Simulation summary

r2SCAN+rVV10 run on K2Tl2P2S6 [C2/m, No. 12] finished: electron effective mass along the c axis = 0.49 m_e, electron mass parallel to the b-axis = 0.66 m_e, electron effective mass m* parallel to the reciprocal axis a* = 1.6 m_e
HSE run on CsSn2VF8 [P-1, No. 2] finished: calculated minimum vertical gap between the valence and conduction bands = 3.44 eV, calculated Eg^SOC = 3.41 eV
r²SCAN run on Hf2InAl [P4/mmm, No. 123] finished: minimum hafnium–aluminum bond distance d_min = 2.93 Å, shortest In–In distance = 3.03 Å
r²SCAN run on GdYF6 [P-6, No. 174] finished: DOS effective mass md* of the conduction band = 24 m_e, effective density of states in the conduction band at 300 K = 2.9e+21 cm⁻³, separation between the lowest conduction band and the next one of the same spin = 0.02 eV, energy offset to the CBM of the other spin channel = 2.14 eV, effective mass of a hole (m*h) = 12 m_e, effective hole mass for density of states calculations = 9.1 m_e
r²SCAN run on Mg3Ag5In [P63/mcm, No. 193] finished: bare intraband plasma frequency ħω_p = 5.88 eV, smallest eigenvalue of the unscreened plasma frequency tensor = 5.76 eV, lowest volume plasmon energy Ep = 8.21 eV, localised surface plasmon Q factor (−ε1/ε2) for 633 nm light = 1.1, solar-weighted absorptance of an optically thick sample = 22 %, visible transmittance T_vis at a film thickness of 10 nm = 22 %
r²SCAN run on Pt4AuZn [P4/mmm, No. 123] finished: G = 59.1 GPa, E = 163 GPa, Poisson's ratio ν = 0.38, D_calc = 18.9 g cm⁻³, bulk modulus (K) = 223 GPa, A^U = 0.71
r²SCAN run on Li3Ce2PuS6 [C2/m] finished: minimum lithium–sulfur bond distance d_min = 2.72 Å, minimum plutonium–sulfur bond distance d_min = 2.80 Å, minimum cerium–sulfur bond distance d_min = 2.84 Å
r2SCAN+rVV10 run on LaC [C2/m] finished: average Bader volume per La atom = 33.7 Å^3, average Bader volume per C atom = 15.9 Å^3